DFT results

Si5CGe4 (space group R3m), -2% uniaxial strain along [0001]
functional: GGA-PBEsol
density of states within about 0.2 eV of the Fermi level: 0.097 states/eV per atom
energy relative to the unstrained cell: 4.655 meV/atom
uniaxial stress, positive in tension: -3.912 GPa